{"formula": "Mn replacing Co at the Σ11 (113)[1-10] STGB in fluorite-structure CoSi2", "case": "one solute atom per 0.94 nm²", "xc": "RPBE", "remark": "not checked against measurements; the solute relaxes over 1 Å off that site", "solute binding energy at the most stable site relative to a substitutional site in bulk CoSi2, negative if bound [eV]": -0.99}